Relaxed structures from a DFT study of SiHCl2 adsorbed on Si-terminated NiSi2(111) precovered with 15.6 Si per nm²

They can include metastable forms and reference structures, such as a clean host or a free molecule. Learned potentials proposed many of the starting structures, and made any amorphous part.

A slab (Cl2HNi36Si91), relaxed in rev-vdW-DF2 with the first 54 atoms held:
130
Lattice="11.5344 0 0 -5.7672 9.9891 0 0 0 30" pbc="T T F"
Si 0 2.22 6
Si 3.845 2.22 6
Si 7.69 2.22 6
Si -1.922 5.55 6
Si 1.922 5.55 6
Si 5.767 5.55 6
Si -3.845 8.879 6
Si 0 8.879 6
Si 3.845 8.879 6
Ni 1.922 1.11 6.785
Ni 5.767 1.11 6.785
Ni 9.612 1.11 6.785
Ni 0 4.44 6.785
Ni 3.845 4.44 6.785
Ni 7.69 4.44 6.785
Ni -1.922 7.769 6.785
Ni 1.922 7.769 6.785
Ni 5.767 7.769 6.785
Si 0 0 7.57
Si 3.845 0 7.57
Si 7.69 0 7.57
Si -1.922 3.33 7.57
Si 1.922 3.33 7.57
Si 5.767 3.33 7.57
Si -3.845 6.659 7.57
Si 0 6.659 7.57
Si 3.845 6.659 7.57
Si 1.922 1.11 9.139
Si 5.767 1.11 9.139
Si 9.612 1.11 9.139
Si 0 4.44 9.139
Si 3.845 4.44 9.139
Si 7.69 4.44 9.139
Si -1.922 7.769 9.139
Si 1.922 7.769 9.139
Si 5.767 7.769 9.139
Ni 0 0 9.924
Ni 3.845 0 9.924
Ni 7.69 0 9.924
Ni -1.922 3.33 9.924
Ni 1.922 3.33 9.924
Ni 5.767 3.33 9.924
Ni -3.845 6.659 9.924
Ni 0 6.659 9.924
Ni 3.845 6.659 9.924
Si 0 2.22 10.709
Si 3.845 2.22 10.709
Si 7.69 2.22 10.709
Si -1.922 5.55 10.709
Si 1.922 5.55 10.709
Si 5.767 5.55 10.709
Si -3.845 8.879 10.709
Si 0 8.879 10.709
Si 3.845 8.879 10.709
Si -1.896 3.315 12.287
Si 1.948 3.299 12.262
Si 5.793 3.316 12.286
Si -3.82 6.645 12.286
Si 0.015 6.64 12.279
Si 3.877 6.641 12.282
Si -5.727 9.983 12.262
Si -1.91 9.982 12.26
Si 1.947 9.986 12.279
Ni -0.005 8.882 13.05
Ni 0.04 2.198 13.061
Ni 3.858 2.199 13.057
Ni 7.718 2.203 13.095
Ni -1.893 5.534 13.095
Ni 1.944 5.498 13.058
Ni 5.787 5.538 13.097
Ni -3.819 8.879 13.058
Ni 3.901 8.887 13.058
Si 1.945 7.757 13.655
Si 1.952 1.093 13.896
Si 5.776 1.11 13.863
Si 9.659 1.113 13.875
Si 0.021 4.398 13.876
Si 3.875 4.4 13.868
Si 7.715 4.425 13.896
Si -1.918 7.762 13.864
Si 5.817 7.764 13.868
Si 0.06 2.186 15.419
Si 3.873 2.188 15.413
Si 1.962 5.478 15.404
Si -3.803 8.873 15.413
Si 0.004 8.878 15.394
Si 3.928 8.882 15.404
Si 7.734 2.186 15.459
Si -1.871 5.529 15.459
Si 5.8 5.531 15.459
Ni 1.969 7.743 15.88
Ni 5.787 1.104 16.236
Ni 3.889 4.382 16.243
Ni -1.906 7.756 16.236
Ni 5.84 7.761 16.243
Ni 1.974 1.081 16.283
Ni 9.688 1.102 16.254
Ni 0.045 4.38 16.255
Ni 7.734 4.415 16.265
Si 0.139 6.688 16.764
Si 3.799 6.687 16.76
Si 1.968 9.856 16.762
Si -1.884 3.308 17.022
Si 1.97 3.305 17.027
Si 5.815 3.308 17.014
Si -3.802 6.63 17.014
Si -5.721 9.961 17.026
Si -1.869 9.959 17.018
Si 1.942 1.101 18.691
Si 5.686 1.163 18.687
Si 9.721 1.157 18.706
Si 0.016 4.326 18.706
Si 3.861 4.332 18.695
Si 7.7 4.435 18.686
Si -2.007 7.815 18.688
Si 5.871 7.812 18.695
Si 0.04 6.669 19.098
Si 3.828 6.671 19.095
Si 1.936 9.953 19.096
Si 0.062 0.011 19.7
Si 3.831 0.01 19.696
Si -1.911 3.326 19.719
Si 1.945 3.274 19.701
Si 5.788 3.325 19.703
Si -3.828 6.646 19.703
Si 1.93 7.768 19.983
Si 2.09 7.689 22.313
Cl 2.164 5.699 22.872
Cl 3.859 8.618 22.85
H 0.99 8.335 23.079

A slab (Cl2HNi36Si91), relaxed in rev-vdW-DF2 with the first 54 atoms held:
130
Lattice="11.5344 0 0 -5.7672 9.9891 0 0 0 30" pbc="T T F"
Si 0 2.22 6
Si 3.845 2.22 6
Si 7.69 2.22 6
Si -1.922 5.55 6
Si 1.922 5.55 6
Si 5.767 5.55 6
Si -3.845 8.879 6
Si 0 8.879 6
Si 3.845 8.879 6
Ni 1.922 1.11 6.785
Ni 5.767 1.11 6.785
Ni 9.612 1.11 6.785
Ni 0 4.44 6.785
Ni 3.845 4.44 6.785
Ni 7.69 4.44 6.785
Ni -1.922 7.769 6.785
Ni 1.922 7.769 6.785
Ni 5.767 7.769 6.785
Si 0 0 7.57
Si 3.845 0 7.57
Si 7.69 0 7.57
Si -1.922 3.33 7.57
Si 1.922 3.33 7.57
Si 5.767 3.33 7.57
Si -3.845 6.659 7.57
Si 0 6.659 7.57
Si 3.845 6.659 7.57
Si 1.922 1.11 9.139
Si 5.767 1.11 9.139
Si 9.612 1.11 9.139
Si 0 4.44 9.139
Si 3.845 4.44 9.139
Si 7.69 4.44 9.139
Si -1.922 7.769 9.139
Si 1.922 7.769 9.139
Si 5.767 7.769 9.139
Ni 0 0 9.924
Ni 3.845 0 9.924
Ni 7.69 0 9.924
Ni -1.922 3.33 9.924
Ni 1.922 3.33 9.924
Ni 5.767 3.33 9.924
Ni -3.845 6.659 9.924
Ni 0 6.659 9.924
Ni 3.845 6.659 9.924
Si 0 2.22 10.709
Si 3.845 2.22 10.709
Si 7.69 2.22 10.709
Si -1.922 5.55 10.709
Si 1.922 5.55 10.709
Si 5.767 5.55 10.709
Si -3.845 8.879 10.709
Si 0 8.879 10.709
Si 3.845 8.879 10.709
Si -1.89 3.312 12.281
Si 1.947 3.315 12.286
Si 5.782 3.31 12.279
Si -3.82 6.657 12.279
Si 0.04 6.653 12.262
Si 3.858 6.652 12.26
Si -5.743 9.975 12.287
Si -1.897 9.974 12.287
Si 1.948 9.958 12.262
Ni 0.02 2.209 13.097
Ni 3.874 2.204 13.095
Ni 7.711 2.168 13.058
Ni 1.948 5.549 13.058
Ni -1.866 5.557 13.056
Ni 5.763 5.552 13.051
Ni -3.817 8.862 13.095
Ni 0.039 8.857 13.059
Ni 3.857 8.858 13.06
Si 7.713 4.427 13.656
Si 1.947 1.095 13.895
Si 5.788 1.069 13.875
Si 9.642 1.071 13.869
Si 0.05 4.434 13.868
Si 3.849 4.432 13.863
Si -1.876 7.773 13.874
Si 1.95 7.753 13.896
Si 5.776 7.77 13.864
Si 7.73 2.148 15.404
Si 1.965 5.543 15.413
Si 5.771 5.548 15.396
Si -1.839 5.552 15.401
Si 0.057 8.847 15.416
Si 3.87 8.846 15.416
Si 0.032 2.201 15.46
Si 3.896 2.2 15.458
Si -3.802 8.845 15.459
Ni 7.739 4.413 15.881
Ni 9.655 1.053 16.244
Ni 0.072 4.431 16.243
Ni 3.861 4.426 16.235
Ni 5.786 7.762 16.237
Ni 1.966 1.085 16.264
Ni 5.811 1.05 16.253
Ni 1.968 7.741 16.284
Ni -1.848 7.762 16.252
Si 5.906 3.359 16.757
Si 9.566 3.357 16.769
Si 7.735 6.526 16.762
Si 1.966 3.301 17.014
Si 0.042 6.631 17.025
Si 3.894 6.63 17.02
Si -5.72 9.967 17.014
Si -1.884 9.968 17.022
Si 1.968 9.965 17.027
Si 5.782 1 18.706
Si 9.627 0.999 18.694
Si 1.935 1.105 18.686
Si 0.107 4.484 18.692
Si 3.764 4.485 18.69
Si -1.814 7.817 18.703
Si 1.931 7.76 18.692
Si 5.686 7.821 18.69
Si 5.818 3.345 19.087
Si 9.606 3.335 19.109
Si 7.704 6.623 19.095
Si 1.941 3.317 19.702
Si 0.054 6.668 19.711
Si 3.824 6.672 19.688
Si 1.942 9.934 19.701
Si -5.746 9.984 19.701
Si -1.91 9.986 19.72
Si 7.71 4.439 19.984
Si 7.574 4.371 22.316
Cl 7.432 2.386 22.881
Cl 5.852 5.372 22.876
H -2.824 4.974 23.062
